Computed values

InMg₂Rh₃ in Cmmm, #65, neutral vacant indium site (Va_In), 54-atom cell, from the pure elements by DFT (LDA) (remark: doubtful: it includes the strain energy of another functional's geometry) => defect formation enthalpy ΔHf 4.44 eV